Simulation summary

Task: estimate the r2SCAN result for Hf2AuC (space group R3m).
Answer: resistivity times mean free path, ρλ (in the basal plane) 8.121 10⁻¹⁶ Ω m² and resistivity times mean free path, ρλ (along c) 18.19 10⁻¹⁶ Ω m²